Calculated properties

[r²SCAN-D4//ωB97X-D3(BJ)] gas-phase dissociative electron attachment e⁻ + MoO2(acac)2 → MoO2(acac) + acac⁻, acac: acetylacetonato (remark: not checked against measurements): thermochemical threshold Eth(0 K) = 0.62 eV
[HSE06] monoclinic hafnia (No. 14), pair made of a substitutional fluorine impurity at the oxygen site and a substitutional carbon impurity at the oxygen site, charge 0, spin 1/2, on the O site with 4 Hf at a mean 2.20 Å and the O site with 3 Hf at a mean 2.08 Å, about C1 symmetry, nucleus: Hf with 6 O at 2.06 to 2.25 Å and 1 C at 2.24 Å, 2.24 Å from the atom with the most spin (remark: this charge is never the stable one): net spin within the atom's Voronoi cell = 0.033 electrons, s-orbital spin population in the atom's PAW sphere = 0.001 electrons, p contribution to the site's PAW-sphere spin magnetisation = 0.004 electrons, atomic d spin population ρd (PAW sphere) = 0.023 electrons
[r²SCAN with semicore states] amorphous In-Zn oxide (In:Zn = 5:1), O atom (bonded to 4 In at 2.09 to 2.39 Å), defect-free, quenched sample 2 (remark: such values missed their lab check; a learned potential made the glass): C_Q (e²qQ/h) of ¹⁷O = -1.03 MHz
[HSE06] θ-aluminum oxide, fluorine in an interstitial position, most stable configuration on the diffusion path (remark: not checked against measurements): lowest principal value of the defect elastic dipole, q = -1, Fermi energy at the valence-band maximum (expansion positive) = 8.4 eV, second-largest principal value of the elastic dipole tensor Pij at q = -1 with the Fermi level at the valence band edge (positive sign for expansion) = 11.0 eV, P1 in the -1 charge state for EF = Ev (elastic dipole principal values ordered P1 ≥ P2 ≥ P3, positive for dilatation of the crystal) = 18.0 eV
[RPBE//rev-vdW-DF2] elementary step MoO(CH₃)Cl* + * → MoO(CH₃)* + Cl* on Mo(110): transition-state energy relative to the adsorbed reactant = 0.01 eV
[scalar-relativistic CCSD(T)] Zr–Mo pair (neutral atoms, isolated), lowest electronic state found, relative to the separated-atom limit (remark: not checked against measurements): E_int at R = 1.1 Å = 111.2 eV, E_int at R = 1.2 Å = 66.46 eV, E_int at R = 1.3 Å = 38.72 eV, E_int at R = 1.4 Å = 21.38 eV, E_int at R = 1.5 Å = 10.65 eV, E_int at R = 1.6 Å = 4.220 eV
[rev-vdW-DF2] W(CH3)4 adsorbed on Si-terminated tetragonal WSi2(112) (remark: some starts fell apart, so it may be short-lived): q_Bader(ads) = -0.87 e, ΔΦ upon adsorption (1 adsorbate per 1.24 nm²) = -0.64 eV, maximum harmonic vibrational wavenumber of the adsorbate = 3019 cm^-1
[PBEsol on rescaled r²SCAN geometries] copper (Cu) (No. 225), free-standing 4.95 nm thick (111) film, d = 24 ML, current parallel to [101̄], T = 300 K (remark: not checked against measurements): ballistic conductance per unit width = 74.1 G₀/nm, ballistic conductance per unit cross-sectional area = 1.16 ×10¹⁵ S/m², conductance per unit cross section relative to bulk in the ballistic limit = 0.983, ratio of electrical conductivity to that of the bulk for a common constant relaxation time = 0.929
[RPBE ΔSCF on r²SCAN+rVV10 geometries] bare W(110), Mo atom (in ClMoO2; bonded to 2 O and Cl, and to W of the surface) of the adsorbed product of the step MoO2Cl2 → MoO2Cl* + Cl*, coverage 0.88 per nm² (remark: not checked against measurements; the product may have lower forms; less sure for a transition metal in a compound): binding-energy shift ΔEB of the Mo 3d5/2 level from that of Mo bound to 2 O and 2 Cl in gaseous MoO₂Cl₂ after addition of the adsorbate-free surface's work function φ = -6.02 eV
[r²SCAN+rVV10] short-circuited Cr(110)/wurtzite GaN(0001)/Cr(110) capacitor, 8 cation planes thick, bcc Cr strained to fit the film, single domain (remark: not checked against measurements; an interface reacted; carriers spilled into the film in r2SCAN+rVV10, so barriers and fields reflect a pinned band edge, not the interface): Pz(film center)/Pz(bulk) = 102 %
[HSE06 on r²SCAN+rVV10 geometries] Si substituting for Zr at the 180° domain wall on (100) in ferroelectric orthorhombic (Pca2_1) ZrO₂, tetragonal order retained and polar layers in registry across the DW, defect charge 0, site (0, 0, 0) of the nonpolar reference cell, 1 defect/51 Å² of DW, DW propagation by intra-tetrahedral O displacement (remark: not checked against measurements; depends on the cell's width): domain-wall motion barrier without the defect, for the same wall area = 0.210 eV
[r²SCAN+rVV10] polar orthorhombic (Pca21) HfO2 with In on 18.8% of the cation sites and compensating vacancies on 4.69% of the O sites, stress-free, one quasi-random Hf26In6O61 cell (remark: not checked against measurements): polycrystalline bulk modulus in the Hill approximation = 203 GPa, G_VRH = 87 GPa
[rev-vdW-DF2//r²SCAN+rVV10] β-Si3N4(0001) with 6.0 OH and 6.0 NH per nm², etch step (*N)2(*NH)SiF + HF(g) + NH3(g) → (*N)(*NH)SiF2 + *NH + NH3(g) (HF breaking the Si-N back bond (to *N), with NH3 as the proton's relay), 1.50 nm² cell (remark: r2SCAN+rVV10 missed its lab check on barriers; the surface is metastable, as it has a lower form): energy barrier from the adsorbed reactants to the transition state = 1.02 eV, E(TS) − E(separated reactants) = -0.31 eV, reverse activation barrier with respect to the adsorbed final state = 0.04 eV
[ωB97X-D3(BJ)] gaseous B(O)H, name: hydridooxoboron: Hirshfeld atomic charge of B = 0.33 e, Hirshfeld atomic charge of O = -0.35 e, Hirshfeld atomic charge of H = 0.02 e
[HSE06 + Boltzmann transport with a constant mean free path] PtSrSb (No. 187), r²SCAN geometry (remark: the same calculation in r2SCAN missed its lab check; without dispersion, so weakly bound layers or chains may lie too far apart; so anisotropic that a polycrystal's value can lie far from the mean): apparent charge-carrier density from the modulus of the mean Hall constant at 295 K = 1.68 ×10²² cm⁻³, Hall mobility at 295 K normalized to a 1 nm mean free path = 2.27 cm²/(V s)
[PBE0-D3(BJ)//ωB97X-D3(BJ)] gaseous CuCp(OH), name: (cyclopentadienyl)(hydroxo)copper (remark: not checked against measurements): vertical ionisation energy (VIE) = 8.28 eV, adiabatic IP = 8.08 eV
[r²SCAN+rVV10] a-SiOCN containing 11 at.% H (Si₄₀O₄₀N₁₈C₁₀H₁₄ cell), reaction Si-N + NH3 → Si-NH2 + H-N of one molecule with one Si-N bond, at one 1.73 Å bond picked as typical, with the attacked Si bonded to 2 O, 1 N and 1 C, and the leaving N to 3 Si at angles of 116° and 118° to the bond, at the transition state (remark: the glass is a bond-switching model; the attacked bond doesn't fully break; a higher saddle may lie on the way): Bader charge on Si at the site of attack = 3.08 e, QTAIM charge of the leaving N atom = -2.15 e, partial charge (Bader) on the molecule's N = -1.47 e, partial charge (Bader) on the transferred H = 0.51 e
[LDA on r²SCAN+rVV10 geometries] a free-standing (001) film of 6 cation layers cut from monoclinic (P21/c) Hf0.5Zr0.5O2, Hf and Zr in alternate planes, with 1 HCl taken up on each face per 27 Å² cell (remark: not checked against measurements): γ_surf (mean of both faces, relative to the crystal and free HCl at 0 K) = 0.5 J/m^2, formation energy relative to monoclinic P21/c bulk and gas-phase HCl at 0 K = 135.6 meV per cation, E_rel of the parent crystal (reference: bulk monoclinic P21/c) = 0.3 meV per cation, ΔE_ads per HCl vs. the bare slab (exothermic if negative) = -2.353 eV
[ωB97X-D3(BJ)] the reactant complex of the gas-phase ligand exchange Nb((CH3)3CN)(N(CH3)2)3 + AlH3 → NbH((CH3)3CN)(N(CH3)2)2 + AlH2(N(CH3)2), singlet: distance between the Nb and N atoms whose bond is broken in the reaction = 1.96 Å, Mayer bond index of the Nb-N bond that the reaction cleaves = 1.03, distance between the Al and H atoms whose bond is broken in the reaction = 1.67 Å, Mayer bond index of the Al-H bond that the reaction cleaves = 0.62, r(Nb–H) for the bond made in the reaction = 2.11 Å, Mayer bond order for the niobium–hydrogen bond established in the course of the reaction = 0.32
[transition-state theory on rev-vdW-DF2//r²SCAN+rVV10] amorphous WO₃ with an OH density of 4.1 nm⁻², as a model of native W oxide, reaction O-H* + MoCl5 → O-MoCl4* + HCl at a full inhibitor layer of (dimethylamino)trimethylsilane (bound by SiMe3(NMe2) + H* → SiC3H9* + C2H7N; 2.7 per nm²), less one molecule per cell,, 10 Pa gas pressure, 1.46 nm² cell (remark: not checked against measurements; a product has no bond to the surface, and might desorb; a surface atom is drawn up, over an unknown barrier; from a constrained structure, not a true saddle; may be too low, as electrons probably enter the slab's coarsely sampled conduction band; one patch of a glass that a learned potential made; with estimated vibrations): decadic logarithm of the reverse reaction rate constant, k in s⁻¹, at 400 °C = 2.4
[optB88-vdW//rev-vdW-DF2] dissociation of SiH₃N(C(CH₃)(NCH₃))(CH₃)* into SiH₂N(C(CH₃)(NCH₃))(CH₃)* and H* on Rh(111) (remark: the same calculation in rev-vdW-DF2 missed its lab check; it probably has a faster way to split; only an estimate, as no saddle converged; a reactant or product has no intact minimum): transition-state energy referenced to the vapor-phase reactant = -0.65 eV
[r²SCAN on HSE06 geometries] zinc-blende indium phosphide (No. 216), indium self-interstitial, charge +2, spin 1/2, about Td symmetry, nucleus: P with 4 In at 2.55 Å, 10.55 Å from the atom with the most spin, mean of 12 alike (remark: the isotropic part lacks core polarization): isotropic hfcc a(³¹P) = 8.52 MHz, dipolar ³¹P hyperfine coupling T (A∥ = A_iso + 2T) = 0.99 MHz
[r²SCAN on r²SCAN+rVV10 geometries] low-cristobalite SiO₂ (101) facet terminated by single silanols at 4.9/nm², surface O atom (bonded to Si, and to Si of the adsorbate; 0.3 Å below the adsorbate-free surface's top heavy atom) beside the adsorbed product of the step O-Si(nPr)(OMe)2* + H2O → O-Si(OH)(OMe)2* + C3H8 (earlier: Si(nPr)(OMe)3 binds at O-H and loses OMe as MeOH), adsorbed at a surface density of 0.61 × 10¹⁴ per cm² (remark: the product may have lower forms): ground-state q_Bader(O) = -1.63 e, Bader charge of O with the core hole (hole charge included) = -0.91 e
[PBE0-D3(BJ)//ωB97X-D3(BJ)] reactant adduct in the vapor-phase protolysis step AlH(CH₃)₂ + CH₃OH → Al(CH₃O)(CH₃)₂ + H₂, total electron spin 0 (remark: not checked against measurements): relative enthalpy at 298 K (vs. separated reactants) = -80.5 kJ/mol
[DD-r²SCAN] wurtzite zinc oxide (No. 186), substitutional arsenic impurity at the oxygen site, most favourable atomic arrangement for each defect charge (remark: not checked against measurements): (1-/0) level relative to the valence band maximum = 2.46 eV, shift per unit pressure of the (0/-1) defect level measured from the valence band edge, ET − EV = -3 meV/GPa, pressure coefficient of the energy separation from the (0/-1) level up to the CBM = 18 meV/GPa [experimental value: ZnO (P63mc): defect level above the valence band 164 meV (for As, As-related acceptor, deeper of two, photoluminescence)]
[HISS] Ge DB (back bonds: 2 Ge, 1 O) + H near the Al₂O₃/Ge(001) interface, at a depth of 0.2 Å in Ge, measured from interface 2 between its lower (001) face and Al₂O₃ (remark: one site in one model; a lower structure may be missing; not checked against measurements): energy of passivation with H₂ molecules as the source or sink of atoms (EF midway between the Ge VBM and CBM, negative if exothermic) = -0.74 eV
[rev-vdW-DF2] TaF₅* + Si* → TaF₄* + SiF* on Si-terminated TaSi₂(101̄2) (remark: this method missed its lab check): barrier height from the separately adsorbed reactants = 0.65 eV
[ωB97M-V/SMD//B3LYP-D4] aqueous cleavage of the Si-B bond of SiH2(OH)-BH3⁻ (a cluster model of boron-doped silicon) by OH⁻, with 3 extra water molecules treated explicitly, 1 mol L⁻¹ etchant, direct pathway involving no adduct (remark: this method missed its lab check; the change with temperature is unreliable; continuum solvation is poor at so high a charge): effective activation Gibbs energy at 80 °C (maximum rise above the lowest preceding minimum, reactants included) = 170.3 kJ/mol, log10(k_Eyring/s⁻¹) per bond at 80 °C with 1 mol/L etchant = -12.3
[HSE06 on r²SCAN geometries] melt-quenched amorphous InGaZnO₄ (quench rate 3 K/ps), O atom (bonded to 2 In and 2 Ga; 3.70 Å from the defect) at an O vacancy (charge 0; the missing O was bonded to 3 Ga; nearest metals Ga at 1.7 Å, Ga at 1.9 Å, Ga at 2.4 Å, Ga at 2.8 Å and Zn at 3.3 Å) (remark: such values missed their lab check; a learned potential made the glass): C_Q (e²qQ/h) of ¹⁷O = 3.32 MHz
[ωB97M-V//ωB97X-D3(BJ)] TiCl₄(NH₃) → TiCl₃(NH₃) + Cl (gas phase) (remark: not checked against measurements): bond cleavage energy at 0 K = 2.98 eV
[ωB97M-V//r²SCAN+rVV10] fluorinated β-Ga2O3(010), with 11.6 F per nm², reaction Ga* + 3 F* + 3 H2(g) → Ga vacancy + GaH3(g) + 3 HF(g) at a top Ga atom (originally bonded to 3 F and 2 O), 1.37 nm² cell (remark: r2SCAN+rVV10 missed its lab check on which materials etch; the surface is metastable, as it has a lower form): overall reaction energy per atom removed = 6.55 eV
[PBEsol + non-self-consistent spin-orbit coupling on rescaled r²SCAN geometries] molybdenum disilicide (MoSi₂) (No. 139), free-standing 1.13 nm thick (110) film, d = 5 ML, current parallel to [11̄0], T = 300 K (remark: not checked against measurements): ballistic conductance per unit width = 5.65 G₀/nm, ballistic conductance per unit cross-sectional area = 0.387 ×10¹⁵ S/m², conductance per unit cross section relative to bulk in the ballistic limit = 3.20, ratio of electrical conductivity to that of the bulk for a common constant relaxation time = 2.23